compound & symmetry & method & longest As bond length in the first coordination shell [Å] \\
\hline
Ca3Zn4As4 & Immm & PBEsol & 3.013 \\